Calculated properties

- gas-phase dissociation Pd(hfac)2⁻ → Pd(hfac)⁻ + hfac, hfac: hexafluoroacetylacetonato: ωB97M-V//ωB97X-D3(BJ) (remark: not checked against measurements) ΔE of dissociation at 0 K 4.40 eV
- Ni2Si in Pnma, O_i migration, in the fastest direction, along [010], under 1 bar each of H2O and H2, as if the solution stayed dilute and no compound formed: r2SCAN+rVV10 + harmonic transition-state theory on rescaled r2SCAN geometries and vibrations (remark: not checked against measurements) log₁₀[Φ/(atoms m⁻¹ s⁻¹)] at 100 °C -25.5, log₁₀[Φ/(atoms m⁻¹ s⁻¹)] at 400 °C -5.3, log₁₀[Φ/(atoms m⁻¹ s⁻¹)] at 800 °C 4.3